Calculations on BePbSb$_2$ (I-42d, no. 122) (+2% (100) biaxial strain) with r2SCAN+D3(BJ) yield a density of states within about 0.2 eV of the Fermi level of 0.102 states/eV per atom, an energy relative to the unstrained cell of 5.064 meV/atom and a mean in-plane stress, positive in tension of 1.386 GPa.

With SCAN, we obtain for NbZr$_3$C$_4$ (Pmmm, no. 47) a density of states within about 0.2 eV of the Fermi level of 0.212 states/eV per atom.